Calculated properties

## K2SnF6 in P31c
hybrid DFT (HSE06) results
calculated lowest direct bandgap: 7.87 eV
calculated band gap with SOC: 7.87 eV

## Lu4NiGa12 in Im-3m
DFT (r2SCAN) results
mean atomic volume: 17.4 Å³/atom

## YThPb6 in Fm-3m, no. 225
DFT (r2SCAN) results
maximum phonon frequency ω_max at the Gamma point (no NAC): 112 cm⁻¹
lowest optical phonon frequency: 42 cm⁻¹
ν(Y) for oscillation in unison with its own images: 94 cm⁻¹

## ZrTcSb in I4/mmm
DFT (r2SCAN) results
r2SCAN electron-phonon resistivity at 300 K in the lowest-resistivity direction: 39.62 micro-ohm cm
r2SCAN electrical resistivity anisotropy ratio (max/min): 3.12
phonon contribution to the resistivity at 77 K (Ziman formula, r2SCAN meta-GGA): 7.83 micro-ohm cm
temperature coefficient of the phonon-limited resistivity at 300 K in r2SCAN: 0.362 % per K
r2SCAN Drude scattering time τ at 300 K: 7.1 fs
r2SCAN plasma frequency: 3.67 eV

## Pb3V2O8 in C2/c
hybrid DFT (HSE06) results
calculated lowest direct bandgap: 3.99 eV
calculated band gap with SOC: 3.83 eV

## K3CuO in Pm-3m, no. 221
r2SCAN, averaged at 300 K results
⟨mh*⟩: 2.593 m0

## RbI2Br in Pnma, no. 62
r2SCAN+rVV10 results
frequency of the lowest-lying optic mode at the zone centre: 35 cm⁻¹
maximum zone-center phonon frequency with LO-TO splitting: 179 cm⁻¹

## lithium cadmium vanadate in Cmcm, no. 63
DFT (r2SCAN) results
optical dielectric constant: 3.82
frequency of the lowest-lying optic mode at the zone centre: 98 cm⁻¹
maximum zone-center phonon frequency with LO-TO splitting: 938 cm⁻¹

## Ba2BiPaO6 in P2_1/c, no. 14
a calculation of effective masses (r2SCAN on HSE06's structure, without spin-orbit coupling) results
⟨mh*⟩ (r²SCAN): 1.00 m0
electron density-of-states effective mass: 24.50 m0
smallest principal value of the conduction-band effective mass tensor: 29.53 m0
vertical energy gap from the conduction band edge to the next band up: 0.06 eV
density of states effective mass of holes mdh: 1.49 m0
minimum eigenvalue of the hole effective-mass tensor: 0.84 m0

## bismuthyl iodate in Pca2_1, no. 29
DFT (r2SCAN) results
optical dielectric constant: 5.19
frequency of the lowest-lying optic mode at the zone centre: 44 cm⁻¹
maximum zone-center phonon frequency with LO-TO splitting: 784 cm⁻¹
average frequency ω_avg of the polar lattice vibrations: 65 cm⁻¹
ε_ionic: 25.2

## Pd2Hg2In in P4/mbm, no. 127
DFT (r2SCAN) results
formation energy from the elements: -0.26 eV per atom

## LuZrTc4 in P63mc
DFT (r2SCAN) results
mean atomic volume: 17.3 Å³/atom